Calculated properties

Q: What does PBEsol ΔSCF on r2SCAN+rVV10 geometries give for a surface Ta atom (bonded to 5 N, and to F of the adsorbate; 0.7 Å below the adsorbate-free surface's top heavy atom; one of 3 alike) beside reacted MoF6 (split into F5Mo (on N and Ta) and F (on Ta)) on clean (100) facet of the cubic polymorph of TaN (distorted structure) (adsorbed at an areal density of 0.65/nm²) (remark: its lab check passed, but had no case like this; the thin slab distorts; the surface is metastable, as it has a lower form; the slab is probably too thin, so it may be 0.4 eV off; its calibration, in a metal, may not carry over; other products may be lower)?
A: The BE(Ta 4f7/2) relative to the Fermi edge with single-line experimental calibration is 23.93 eV.

Task: estimate the HSE06 ΔSCF on r2SCAN+rVV10 geometries result for a Ta atom (bonded to 5 Cl, and to O of the surface) of intact adsorbed TaCl5 on amorphous SiO2 after drying, with 1.4 free OH/nm² and exposed, strained Si centers (adsorbed at an areal density of 0.69/nm²) (remark: its lab check passed, but had no case like this; one small patch, and a learned potential made the glass; the surface is metastable, as it has a lower form; its calibration, in a metal, may not carry over; at best metastable, as a reacted form is lower; a bond of the surface opens; less sure for a transition metal in a compound).
Answer: E_B(Ta 4f7/2) (adsorbate-free surface E_vac = 0, calibrated to one experimental line) 31.57 eV

Q: What does r2SCAN ΔSCF on r2SCAN+rVV10 geometries give for a surface Ta atom (bonded to 10 Ta, and to Cl of the adsorbate; level with the adsorbate-free surface's top heavy atom; one of 6 alike) beside reacted AlCl3 (split into Al (on Ta) and 3 × Cl (on Ta)) on bare Ta(110) (coverage 0.81 per nm²) (remark: its lab check passed, but had no case like this; other products may be lower)?
A: The BE(Ta 4f7/2) relative to the Fermi edge with single-line experimental calibration is 22.03 eV, the E_B(Ta 4f7/2) − E_B(substrate Ta 4f7/2) is 0.47 eV, the initial-state Ta 4f7/2 chemical shift referenced to the substrate signal is 0.58 eV and the final-state relaxation term in BE(Ta 4f7/2) − BE(substrate Ta 4f7/2) is -0.11 eV.

Q: What does r2SCAN ΔSCF on r2SCAN+rVV10 geometries give for a Ta atom (bonded to 5 N, and to 2 Ru of the surface) of intact adsorbed Ta(NMe2)5 on bare Ru(0001) (coverage 0.99 per nm²) (remark: its lab check passed, but had no case like this; its calibration, in a metal, may not carry over; at best metastable, as a reacted form is lower; less sure for a transition metal in a compound)?
A: The BE(Ta 4f7/2) relative to the Fermi edge with single-line experimental calibration is 24.29 eV.

Task: estimate the HSE06 ΔSCF on r2SCAN+rVV10 geometries result for a Ta atom (bonded to 5 Cl, and to O of the surface) of intact adsorbed TaCl5 on hydroxylated α-Al2O3(0001) (15.3 bridging OH/nm²) (adsorbed at an areal density of 0.73/nm²) (remark: its lab check passed, but had no case like this; its calibration, in a metal, may not carry over; a bond of the surface opens; less sure, as electrons probably drifted into a level that the hole pulls down; less sure for a transition metal in a compound).
Answer: E_B(Ta 4f7/2) (adsorbate-free surface E_vac = 0, calibrated to one experimental line) 31.45 eV

Q: What does r2SCAN ΔSCF on r2SCAN+rVV10 geometries give for a Ta atom (bonded to 5 N, and to O of the surface) of intact adsorbed Ta(NMe2)5 on bare amorphous InGaZnO4 (coverage 0.86 per nm²) (remark: its lab check passed, but had no case like this; one small patch, and a learned potential made the glass; partly dissociated, with a bond stretched by over 18%; its calibration, in a metal, may not carry over; at best metastable, as a reacted form is lower; a bond of the surface opens; less sure for a transition metal in a compound)?
A: The E_B(Ta 4f7/2) (adsorbate-free surface E_vac = 0, calibrated to one experimental line) is 30.67 eV.